crystal  case  theory  remark  Arrhenius activation energy of molecular desorption (250 °C) [eV]  log10 of the rate constant of molecular desorption in s⁻¹ (150 °C)  log10 of the rate constant of molecular desorption in s⁻¹ (250 °C)  log10 of the rate constant of molecular desorption in s⁻¹ (350 °C)
amorphous SiO2 with 4.1×10¹⁴ OH/cm²  bis(ethylcyclopentadienyl)ruthenium adsorbed on a full inhibitor layer of hexamethyldisilazane (bound by SiMe3(NHSiMe3) + H* → SiC3H9* + SiC3H11N; 2.8 per nm²), less one molecule per cell,, 1.45 nm² supercell  transition-state theory on optB88-vdW//r2SCAN+rVV10  not checked against measurements; one patch of a glass that a learned potential made; the slab has a lower form; with estimated vibrations  0.88  7.7  9.7  11.1